We ran HSE06 on r2SCAN+rVV10 geometries on monoclinic (P21/c) Hf0.5Zr0.5O2 with Gd on 6.25% of the cation sites and compensating vacancies on 1.56% of the O sites (clamped to the polar phase's (001) plane at -1% biaxial strain, in its own lowest orientation, one quasi-random Hf15Zr15Gd2O63 cell) (remark: not checked against measurements; 4f levels left out) and found that its calculated energy band gap (counting any defect levels) is 5.4 eV.
When N at the Ir(111)/bcc Ta(110) coincidence interface (solute in its most stable interstice, coverage 1 atom per 0.77 nm², 6 surface cells matched to 5, twisted by 19.5°, Ta lattice strained 0.8% and -1.3%) is calculated with r2SCAN (remark: not checked against measurements; an idealized interface, with no sites tried inside the Ta), the E_seg relative to an interstitial site in bulk Ir (negative if bound) is -4.91 eV.
We ran ωB97M-V//PBE0-D3(BJ) on the gas-phase reaction Mn(EtCp)2 + HF → Mn(EtCp)F + EtCpH (remark: not checked against measurements; the functionals disagree widely; a ground state's spin is unsure) and found that its heat of reaction at 298 K (ΔH, negative if exothermic) is -7.4 kJ mol⁻¹, its ΔG (298 K, 1 bar) is -38 kJ mol⁻¹, its ΔG (500 K, 1 bar) is -57 kJ mol⁻¹ and its ΔG (700 K, 1 bar) is -75 kJ mol⁻¹.
We ran rev-vdW-DF2 on O_Se point defect in suspended monolayer 1T-SnSe2 (remark: not checked against measurements) and found that its E_f(q = 0), O2 gas and solid Se references is -1.45 eV.
When tricarbonyl(cycloheptatriene)molybdenum adsorbed on a full inhibitor layer of acetylacetone (enol) (bound by Hacac + NH2* → C5H7O2* + NH3; 3.4 per nm²), less one molecule per cell, on amorphous Si3N4 surface with 4.3 NH2 nm⁻² and 4.3 NH nm⁻² (1.16 nm² periodic slab model) is calculated with transition-state theory on rev-vdW-DF2//r2SCAN+rVV10 (remark: not checked against measurements; one patch of a glass that a learned potential made; the slab has a lower form; with estimated vibrations), the Arrhenius activation energy of molecular desorption at 250 °C is 0.58 eV, the log10 of the rate constant for non-dissociative desorption in s⁻¹ at 150 °C is 11.0 and the log10 of the rate constant for non-dissociative desorption in s⁻¹ at 250 °C is 12.4.
When the reaction O-H* + MoOCl4 → O-MoOCl3* + HCl at a full inhibitor layer of bis(dimethylamino)dimethylsilane (bound by SiMe2(NMe2)2 + H* → SiC4H12N* + C2H7N; 2.1 per nm²), less one molecule per cell, on amorphous SiO2 film surface with an areal OH density of 4.1/nm² (surface cell area 1.45 nm², p = 10 Pa) is calculated with transition-state theory on optB88-vdW//r2SCAN+rVV10 (remark: not checked against measurements; one patch of a glass that a learned potential made; the adsorbed precursor is ionized, so this holds only at about one per cell; the reference layer relaxed to a lower form; the slab has a lower form; with estimated vibrations), the Arrhenius activation energy at 400 °C, relative to the adsorbed state is 0.96 eV and the log10[k(400 °C)/s⁻¹] for the adsorbed precursor state reacting is 5.8.
When MoO2Cl2* on Cl-precovered Mo(110), 8.0 Cl nm⁻² (periodic surface cell of 1.12 square nanometres) is calculated with RPBE//rev-vdW-DF2 (remark: the same calculation in rev-vdW-DF2 missed its lab check on clean surfaces; the layer rearranges into a higher form than its reference, and a lower one may exist; it may split as it lands), the weakening of adsorption relative to the clean surface (positive if weaker) is 4.14 eV.
When a 5-atom molybdenum nucleus on the clean GaN(10-10) surface (lowest in energy among the flat-lying isomers) is calculated with r2SCAN+rVV10, the shortest intracluster Mo–Mo distance is 2.19 Å, the closest contact with a surface N atom is 1.97 Å, the total Bader charge of the cluster is 1.94 e, the cluster net spin magnetic moment from Hirshfeld analysis is 1.9 μB and the adhesion energy relative to the free cluster frozen in its supported geometry (positive = bound) is 12.04 eV.
When one W atom adsorbed on 4% biaxially tensile-strained free-standing monolayer h-BN with a single B vacancy is calculated with RPBE on r2SCAN+rVV10 geometries (remark: the same calculation in r2SCAN+rVV10 missed its lab check), the binding energy at the global-minimum site with respect to the free atom, positive if bound is 9.89 eV, the penetration transition-state energy vs. free atom is -9.09 eV, the energy at the most stable site relative to an adatom on the pristine sheet is -9.95 eV and the transition-state energy of through-layer migration, adatom on the pristine layer as reference is -9.15 eV.
We ran RPBE on the Al vacancy on Al-terminated D513 Cu2Al3(0001) (as-cleaved surface cell kept, top atoms shifted to the lowest minimum found) (remark: not checked against measurements; this form of the face wouldn't be stable in equilibrium) and found that its effective formation energy, measured from the perfectly stoichiometric bulk crystal at 300 °C is 0.77 eV.
When wurtzite GaN with Zn on 8.33% of the cation sites and Si on 8.33% of the cation sites ((0001) film at +2% biaxial strain, one quasi-random Ga40Zn4Si4N48 cell, single domain) is calculated with r2SCAN (remark: the same calculation in r2SCAN+rVV10 missed its lab check), the d33,f (clamped film, out-of-plane) is 2.64 pm/V.
When a pair made of substitutional phosphorus on the silicon site and a carbon vacancy defect (P_{Si}–Vac_{C}) in 4H-SiC [No. 186] (4H polytype, charge +2, spin 1/2, on the quasi-cubic site of C and the quasi-cubic site of Si, about C3v symmetry, nucleus: C with 1 P at 1.81 Å and 3 Si at 1.91 to 1.93 Å, 1.81 Å from the atom with the most spin, mean of 3 alike) is calculated with r2SCAN on HSE06 geometries, the integrated spin magnetization in the atom's Voronoi volume is 0.049 electrons.